Calculated properties

## hydroxyl-terminated wurtzite ZnO(0001) with bridging OH at a surface density of 5.6 nm⁻², Zn atom (in HOZn; bonded to O, and to 2 O of the surface) of the adsorbed product of the step O-ZnEt* + OH → O-Zn(OH)* + Et (earlier: ZnEt2 binds at O-H and loses Et as C2H6), coverage 0.92 per nm²
r2SCAN+rVV10 results
remark: the slab has an unscreened polarization field; the product may have lower forms
bonded Zn–O distance: 1.94 Å
shortest Zn–O bond length to the surface: 1.82 Å
longest Zn–O bond length to the surface: 1.92 Å
vertical distance above the highest heavy atom of the adsorbate-free surface: 0.8 Å